{"compound": "low-density non-crystalline InGaZnO4 (mass density 5.53 g/cm³)", "system": "O atom (bonded to 1 In, 1 Ga and 1 Zn at 1.80 to 2.12 Å), pristine, quenched model 5", "method": "r²SCAN with semicore states", "remark": "such values missed their lab check; a learned potential made the glass; the sign means little, as η is near 1", "quadrupole coupling C_Q of ¹⁷O [MHz]": -3.21}
{"compound": "amorphous In-Ga-Zn oxide (In:Ga:Zn = 1:3:2)", "system": "O atom (bonded to 2 Ga and 1 Zn; 3.05 Å from the defect) at an O vacancy (charge +2; the missing O was bonded to 1 In and 2 Ga; nearest metals Ga at 2.3 Å, In at 2.3 Å, Ga at 2.8 Å, Ga at 3.2 Å and Ga at 3.2 Å)", "method": "DFT-r2SCAN", "remark": "such values missed their lab check; a learned potential made the glass; the sign means little, as η is near 1", "quadrupole coupling C_Q of ¹⁷O [MHz]": 4.39, "field-gradient asymmetry η": 0.97}
{"compound": "amorphous Ga2O3", "system": "O atom (bonded to 3 Ga at 1.87 to 2.06 Å), defect-free, quenched sample 1", "method": "DFT-r2SCAN", "remark": "such values missed their lab check; a learned potential made the glass", "quadrupole coupling C_Q of ¹⁷O [MHz]": -4.20, "field-gradient asymmetry η": 0.59}
{"compound": "amorphous oxide with a metal composition of In:Ga:Zn = 4:2:3", "system": "O atom (bonded to 1 In, 1 Ga and 2 Zn; 2.99 Å from the defect) at an O vacancy (charge +2; the missing O was bonded to 1 In, 1 Ga and 1 Zn; nearest metals Zn at 2.1 Å, Ga at 2.4 Å, In at 2.5 Å, In at 3.0 Å and Zn at 3.0 Å)", "method": "LAK on r²SCAN geometries", "remark": "such values missed their lab check; a learned potential made the glass", "quadrupole coupling C_Q of ¹⁷O [MHz]": -2.43}
{"compound": "amorphous oxide with a metal composition of In:Ga:Zn = 3:1:2", "system": "O atom (bonded to 1 In and 3 Zn; 3.23 Å from the defect) at an O vacancy holding one H (charge -1; as H on metal; the missing O was bonded to 2 In and 2 Zn; nearest metals In at 1.3 Å, In at 1.7 Å, In at 2.8 Å, Zn at 3.8 Å and Ga at 3.8 Å)", "method": "DFT-r2SCAN", "remark": "such values missed their lab check; a learned potential made the glass; metals trap two of the electrons, and in HSE06 such forms are almost never as stable as charge +1", "quadrupole coupling C_Q of ¹⁷O [MHz]": -2.54, "field-gradient asymmetry η": 0.89}
{"compound": "amorphous oxide with a metal composition of In:Ga:Zn = 1:4:1", "system": "O atom (bonded to 1 In and 3 Ga; to 1 In and 2 Ga without the defect; 3.31 Å from the defect) at interstitial H (charge -1; as H on metal; nearest metals Ga at 1.6 Å, Ga at 2.9 Å, Ga at 3.1 Å, In at 3.2 Å and In at 3.2 Å)", "method": "DFT-r2SCAN", "remark": "such values missed their lab check; a learned potential made the glass; usually not the lowest form at this charge; includes a lasting rearrangement of the glass", "quadrupole coupling C_Q of ¹⁷O [MHz]": 2.78, "field-gradient asymmetry η": 0.69}
{"compound": "amorphous In-Ga-Zn oxide (In:Ga:Zn = 1:2:1)", "system": "O atom (bonded to 2 In and 1 Ga at 1.80 to 2.26 Å), defect-free, quenched sample 4", "method": "DFT-r2SCAN", "remark": "such values missed their lab check; a learned potential made the glass", "quadrupole coupling C_Q of ¹⁷O [MHz]": 4.66, "field-gradient asymmetry η": 0.84}
{"compound": "amorphous oxide with a metal composition of In:Ga:Zn = 10:1:1", "system": "O atom (bonded to 4 In at 2.17 to 2.27 Å), pristine, quenched model 4", "method": "HSE06 on r²SCAN geometries", "remark": "such values missed their lab check; a learned potential made the glass", "quadrupole coupling C_Q of ¹⁷O [MHz]": 3.02}
{"compound": "amorphous oxide with a metal composition of In:Ga:Zn = 2:3:1", "system": "O atom (bonded to 1 In and 2 Ga at 1.86 to 2.15 Å), pristine, quenched model 2", "method": "HSE06 on r²SCAN geometries", "remark": "such values missed their lab check; a learned potential made the glass", "quadrupole coupling C_Q of ¹⁷O [MHz]": 5.46}
{"compound": "indium gallium oxide (amorphous, 1 In per 1 Ga)", "system": "O atom (bonded to 3 In and 1 Ga; 3.21 Å from the defect) at interstitial H (charge -1; as a hydroxyl; nearest metals Ga at 2.5 Å, In at 2.7 Å, Ga at 2.8 Å, In at 3.1 Å and Ga at 3.3 Å)", "method": "DFT-r2SCAN", "remark": "such values missed their lab check; a learned potential made the glass; it may ionize in a larger cell; metals trap two of the electrons, and in HSE06 such forms are almost never as stable as charge +1; includes a lasting rearrangement of the glass; the sign means little, as η is near 1", "quadrupole coupling C_Q of ¹⁷O [MHz]": 1.94, "field-gradient asymmetry η": 0.94}
{"compound": "indium zinc oxide (amorphous, 2 In per 1 Zn)", "system": "O atom (bonded to 4 In at 2.06 to 2.23 Å), pristine, quenched model 1", "method": "LAK on r²SCAN geometries", "remark": "such values missed their lab check; a learned potential made the glass", "quadrupole coupling C_Q of ¹⁷O [MHz]": -2.20}
{"compound": "amorphous In-Ga oxide (In:Ga = 1:5)", "system": "O atom (bonded to 3 In; 2.66 Å from the defect) at interstitial H (charge -1; as H on metal; nearest metals Ga at 1.5 Å, Ga at 2.8 Å, Ga at 3.1 Å, Ga at 3.3 Å and In at 3.4 Å)", "method": "DFT-r2SCAN", "remark": "such values missed their lab check; a learned potential made the glass; usually not the lowest form at this charge", "quadrupole coupling C_Q of ¹⁷O [MHz]": 6.41, "field-gradient asymmetry η": 0.44}
{"compound": "amorphous oxide with a metal composition of In:Ga:Zn = 3:1:1", "system": "O atom (bonded to 1 In and 2 Zn; 3.91 Å from the defect) at interstitial H (charge -1; as H on metal; nearest metals In at 1.8 Å, Ga at 1.9 Å, In at 2.8 Å, In at 3.0 Å and In at 3.2 Å)", "method": "HSE06 on r²SCAN geometries", "remark": "such values missed their lab check; a learned potential made the glass; usually not the lowest form at this charge", "quadrupole coupling C_Q of ¹⁷O [MHz]": 3.66}
{"compound": "amorphous In-Ga-Zn oxide (In:Ga:Zn = 2:1:2)", "system": "O atom (bonded to 2 In and 1 Zn; to 3 In and 1 Zn without the defect; 3.32 Å from the defect) at an O vacancy (charge +2; the missing O was bonded to 3 In; nearest metals In at 2.2 Å, In at 2.9 Å, In at 3.0 Å, Zn at 3.1 Å and Ga at 3.6 Å)", "method": "DFT-r2SCAN", "remark": "such values missed their lab check; a learned potential made the glass", "quadrupole coupling C_Q of ¹⁷O [MHz]": -4.17, "field-gradient asymmetry η": 0.84}
{"compound": "amorphous In-Ga-Zn oxide (In:Ga:Zn = 4:1:1)", "system": "O atom (bonded to 3 In and 1 Ga; to 2 In and 1 Ga without the defect; 3.38 Å from the defect) at an O vacancy (charge 0; the missing O was bonded to 2 In and 1 Ga; nearest metals In at 1.6 Å, In at 1.8 Å, Ga at 2.8 Å, In at 3.2 Å and In at 3.9 Å)", "method": "DFT-r2SCAN", "remark": "such values missed their lab check; a learned potential made the glass; includes a lasting rearrangement of the glass", "quadrupole coupling C_Q of ¹⁷O [MHz]": -3.69, "field-gradient asymmetry η": 0.57}
{"compound": "amorphous oxide with a metal composition of In:Ga:Zn = 1:1:2", "system": "O atom (bonded to 1 In and 2 Zn; 3.68 Å from the defect) at an O vacancy (charge +2; the missing O was bonded to 1 Ga and 2 Zn; nearest metals Zn at 2.4 Å, Zn at 2.5 Å, Ga at 3.0 Å, Zn at 3.6 Å and Zn at 3.6 Å)", "method": "HSE06 on r²SCAN geometries", "remark": "such values missed their lab check; a learned potential made the glass", "quadrupole coupling C_Q of ¹⁷O [MHz]": 2.87}